We ran PBE on CsKPdBr4 (Pmmm) (+2.25% shear strain between [100] and [010]) and found that its mean distance to the nearest neighbour is 2.794 Å, its shortest distance from K to its first shell of neighbours is 3.480 Å and its longest distance from K to its first shell of neighbours is 3.559 Å.
When TiWO$_4$ (Cmmm) (+1.2% [100]/[010] shear strain) is calculated with PBE, the mean distance to the nearest neighbour is 1.991 Å, the shortest distance from O to its first shell of neighbours is 1.969 Å and the longest distance from O to its first shell of neighbours is 2.030 Å.
When Mo$_5$Ti$_3$CN$_7$ (Cm) ((010)-plane biaxial strain: +3.6%, cell clamped out of plane) is calculated with PBE, the mean distance to the nearest neighbour is 2.193 Å, the shortest distance from Ti to its first shell of neighbours is 2.158 Å and the longest distance from Ti to its first shell of neighbours is 2.259 Å.
We ran LDA on Ca2ZrTiO4S2 (I4mm) (on the lattice of Pb2ZrTiO4S2) and found that its mean distance to the nearest neighbour is 2.132 Å and its mean distance from the Ca site to its 4 nearest neighbours is 2.381 Å.
We ran PBEsol on Sc$_3$GaIn$_2$N$_6$ (Cm) (in the In$_2$GaAl$_3$N$_6$ lattice) and found that its mean distance to the nearest neighbour is 1.956 Å and its mean distance from the Sc site to its 4 nearest neighbours is 1.987 Å.
When a nanosheet of Hf$_4$S$_4$Te$_3$Se is calculated with LDA, the mean distance to the nearest neighbour is 2.596 Å, the height between the outermost atoms is 3.223 Å, the lattice constant a is 7.350 Å and the mean distance from the Hf site to its first shell of neighbours is 2.620 Å.
We ran LDA on GeSi$_7$ (R3m) ((0001)-plane biaxial strain: +2%, cell clamped out of plane) and found that its mean distance to the nearest neighbour is 2.367 Å, its shortest distance from Ge to its first shell of neighbours is 2.402 Å and its longest distance from Ge to its first shell of neighbours is 2.404 Å.
We ran PBEsol on ZrFe2 (Fd-3m) (on the lattice of ZrV2) and found that its mean distance to the nearest neighbour is 2.716 Å and its mean distance from the Fe site to its 6 nearest neighbours is 2.568 Å.
We ran r2SCAN on a nanosheet of BiGe$_2$SbS$_5$ (both in-plane lattice constants changed by +2.25%) and found that its mean distance to the nearest neighbour is 2.725 Å, its height between the outermost atoms is 12.54 Å, its shortest distance from S to its first shell of neighbours is 2.678 Å and its longest distance from S to its first shell of neighbours is 2.993 Å.
We ran PBEsol on MnZn (Pm-3m) (on the lattice of AgZn) and found that its mean distance to the nearest neighbour is 2.702 Å and its mean distance from the Mn site to its 8 nearest neighbours is 2.702 Å.
When B2 LiPd ((001)-plane biaxial strain: +2%, cell clamped out of plane) is calculated with PBEsol, the mean distance to the nearest neighbour is 2.592 Å, the shortest distance from Li to its first shell of neighbours is 2.592 Å and the longest distance from Li to its first shell of neighbours is 2.592 Å.
When Li2Sr6SbAsO12 (R-3) (+1.6% biaxial strain in the (11-20) plane, other dimensions held) is calculated with r2SCAN, the mean distance to the nearest neighbour is 2.105 Å, the shortest distance from As to its first shell of neighbours is 1.877 Å and the longest distance from As to its first shell of neighbours is 1.881 Å.
We ran PBE on NaFe2O3 (P-3m1) (+1.5% uniaxial strain along [1-100], other dimensions held) (remark: not the ground state) and found that its mean distance to the nearest neighbour is 2.140 Å, its shortest distance from Na to its first shell of neighbours is 2.415 Å and its longest distance from Na to its first shell of neighbours is 2.422 Å.
We ran PBE on monoclinic Cr3Se4 (C2/m) (+2% uniaxial strain along [010], other dimensions held) and found that its mean distance to the nearest neighbour is 2.560 Å, its shortest distance from Se to its first shell of neighbours is 2.521 Å and its longest distance from Se to its first shell of neighbours is 2.676 Å.
When 4H-zinc selenide (P6$_3$mc) ((0001)-plane biaxial strain: +3.6%, cell clamped out of plane) is calculated with PBEsol, the mean distance to the nearest neighbour is 2.477 Å, the shortest distance from Se to its first shell of neighbours is 2.473 Å and the longest distance from Se to its first shell of neighbours is 2.510 Å.
When a nanosheet of GeSb$_2$Se$_4$ (both in-plane lattice constants changed by +0.8%) is calculated with rev-vdW-DF2, the mean distance to the nearest neighbour is 2.791 Å, the height between the outermost atoms is 10.45 Å, the shortest distance from Se to its first shell of neighbours is 2.648 Å and the longest distance from Se to its first shell of neighbours is 3.004 Å.
We ran PBE on GaAl$_2$P$_2$As (P3m1) (uniaxial ε_[11$\bar{2}$0] = +2%, ε$_⊥$ = 0) and found that its mean distance to the nearest neighbour is 2.409 Å, its shortest distance from P to its first shell of neighbours is 2.397 Å and its longest distance from P to its first shell of neighbours is 2.428 Å.
We ran PBEsol on TaLi$_2$O$_2$ (P$\bar{3}$m1) (+3% [010]/[100] shear strain) and found that its mean distance to the nearest neighbour is 1.898 Å, its shortest distance from Ta to its first shell of neighbours is 2.289 Å and its longest distance from Ta to its first shell of neighbours is 2.318 Å.
We ran PBE on a nanosheet of MoWTe$_2$S$_2$ (both in-plane lattice constants changed by +4.8%) and found that its mean distance to the nearest neighbour is 2.569 Å, its height between the outermost atoms is 3.366 Å, its shortest distance from S to its first shell of neighbours is 2.393 Å and its longest distance from S to its first shell of neighbours is 2.437 Å.
We ran PBE on WHfO$_5$ (Amm2) (in the TiWO$_5$ lattice) and found that its mean distance to the nearest neighbour is 1.882 Å and its mean distance from the Hf site to its 5 nearest neighbours is 1.987 Å.
When Ga$_3$In$_9$Se$_6$TeS$_5$ (P31m) ((0001)-plane biaxial strain: -3%, cell clamped out of plane) is calculated with PBE+D3(BJ), the mean distance to the nearest neighbour is 2.538 Å, the shortest distance from Te to its first shell of neighbours is 2.780 Å and the longest distance from Te to its first shell of neighbours is 2.780 Å.
We ran PBEsol on GaInSc$_2$O$_6$ (R3) ((11$\bar{2}$0)-plane biaxial strain: +2%, cell clamped out of plane) and found that its mean distance to the nearest neighbour is 2.036 Å, its shortest distance from O to its first shell of neighbours is 1.975 Å and its longest distance from O to its first shell of neighbours is 2.293 Å.
When Ti2TaRh6Pt3 (Pmm2) (on the lattice of Ti2TaCo6Pt3) is calculated with LDA, the mean distance to the nearest neighbour is 2.549 Å and the mean distance from the Rh site to its 12 nearest neighbours is 2.575 Å.
When NbWMo2S8 (Pmm2) (-3% uniaxial strain along [010], other dimensions held) is calculated with rev-vdW-DF2, the mean distance to the nearest neighbour is 2.415 Å, the shortest distance from Nb to its first shell of neighbours is 2.440 Å and the longest distance from Nb to its first shell of neighbours is 2.451 Å.
When FeKTe$_2$ (C2/c) ((010)-plane biaxial strain: +3%, cell clamped out of plane) is calculated with PBE, the mean distance to the nearest neighbour is 2.856 Å, the shortest distance from Fe to its first shell of neighbours is 2.559 Å and the longest distance from Fe to its first shell of neighbours is 2.572 Å.
We ran PBE on cubic aluminum nitride (F$\bar{4}$3m) (uniaxial ε_[001] = +2%, ε$_⊥$ = 0) and found that its mean distance to the nearest neighbour is 1.919 Å, its shortest distance from Al to its first shell of neighbours is 1.919 Å and its longest distance from Al to its first shell of neighbours is 1.919 Å.
When I-gold(I) bromide (+1.2% [001]/[100] shear strain) is calculated with PBE+D3(BJ), the mean distance to the nearest neighbour is 2.438 Å, the shortest distance from Br to its first shell of neighbours is 2.437 Å and the longest distance from Br to its first shell of neighbours is 2.440 Å.
When a sheet of SnGeSe2 (+4% biaxial strain in its plane) is calculated with PBEsol, the mean distance to the nearest neighbour is 2.588 Å, the height between the outermost atoms is 2.636 Å, the shortest distance from Se to its first shell of neighbours is 2.508 Å and the longest distance from Se to its first shell of neighbours is 3.256 Å.
When SrSn2As2 (R-3m) (+1.6% biaxial strain in the (0001) plane, other dimensions held) is calculated with PBEsol, the mean distance to the nearest neighbour is 2.882 Å, the shortest distance from Sn to its first shell of neighbours is 2.817 Å and the longest distance from Sn to its first shell of neighbours is 2.817 Å.
When Ta$_2$SrNaO$_6$ (Cmmm) ((001)-plane biaxial strain: +2%, cell clamped out of plane) is calculated with LDA, the mean distance to the nearest neighbour is 2.147 Å, the shortest distance from O to its first shell of neighbours is 1.993 Å and the longest distance from O to its first shell of neighbours is 2.005 Å.
When ZrNbO2 (P-6) (on the lattice of ZrWO2) is calculated with PBE, the mean distance to the nearest neighbour is 2.149 Å and the mean distance from the Nb site to its 6 nearest neighbours is 2.255 Å.
When SiGe (P-6m2) (+2.4% biaxial strain in the (10-10) plane, other dimensions held) is calculated with PBE, the mean distance to the nearest neighbour is 2.451 Å, the shortest distance from Si to its first shell of neighbours is 2.427 Å and the longest distance from Si to its first shell of neighbours is 2.493 Å.